Calculated properties

GFN1-xTB (tight binding) predicts that monoclinic Ag<sub>2</sub>HgCl<sub>2</sub>Br<sub>2</sub> in #5 (remark: doubtful: it relaxed to a cell whose proportions differ from the given one's by over 8%) has a lowest optical phonon frequency at Γ (imaginary shown as negative) of 35.92 cm^-1.
MACE-MPA-0 (machine-learned potential) predicts that monoclinic Ca<sub>2</sub>SnGeSe<sub>4</sub> in #10 (ε<sub>biax</sub> = -1.5% in the (001) plane) has a lowest optical phonon frequency at Γ (imaginary shown as negative) of -40.58 cm^-1.